crystal & space group & method & result \\
\hline
GdFe2Ge2 & I4/mmm, no. 139 & r²SCAN & ħω_p (intraband, unscreened) 3.93 eV; minimum unscreened plasma energy over polarizations 3.72 eV; lowest plasmon frequency 16.41 eV; solar energy absorption of an opaque layer 48 %; VLT (10 nm film) 31 %; hyperbolic window width 0.00 eV \\
orthorhombic Al$_2$Au$_3$Cu$_3$ & Pmmm, orthorhombic & r²SCAN & ħω_p (intraband, unscreened) 8.04 eV; minimum unscreened plasma energy over polarizations 7.80 eV; lowest plasmon frequency 15.80 eV; plasmonic figure of merit −ε′/ε″ at 633 nm 0.83; solar energy absorption of an opaque layer 25 %; VLT (10 nm film) 36 % \\
tetragonal Ir$_2$MgLa$_2$ & P4/mbm, tetragonal & r²SCAN & ħω_p (intraband, unscreened) 2.15 eV; minimum unscreened plasma energy over polarizations 1.44 eV; lowest plasmon frequency 11.50 eV; solar energy absorption of an opaque layer 42 %; VLT (10 nm film) 17 %; hyperbolic window width 0.00 eV \\
tetragonal ZnNi$_3$Sr$_2$Ge$_4$ & P$\bar{4}$m2, tetragonal & r²SCAN & ħω_p (intraband, unscreened) 4.71 eV; minimum unscreened plasma energy over polarizations 3.63 eV; lowest plasmon frequency 14.51 eV; plasmonic figure of merit −ε′/ε″ at 633 nm 0.52; solar energy absorption of an opaque layer 40 %; VLT (10 nm film) 44 % \\